Simulation summary

formula  system  theory  remark  optical permittivity perpendicular to c  optical permittivity along c
wurtzite GaN with In on 33.3% of the cation sites  (0001) film at -2% biaxial strain, one quasi-random Ga32In16N48 cell  r2SCAN+rVV10  this method missed its lab check  5.97  6.34
wurtzite AlN with Sc on 33.3% of the cation sites  stress-free, one quasi-random Al32Sc16N48 cell  HSE06  the same calculation in r2SCAN+rVV10 missed its lab check  4.73  4.96
Ga-Lu co-doped wurtzite AlN with 4.17% Ga and 4.17% Lu on the cation sites  fully relaxed Al44Ga2Lu2N48 supercell, one special quasi-random structure  PBEsol  the same calculation in r2SCAN+rVV10 missed its lab check  4.72  4.94
wurtzite AlN with Mg on 8.33% of the cation sites and Si on 8.33% of the cation sites  (0001) film at +1% biaxial strain, one quasi-random Al40Mg4Si4N48 cell  PBEsol  the same calculation in r2SCAN+rVV10 missed its lab check  4.61  4.83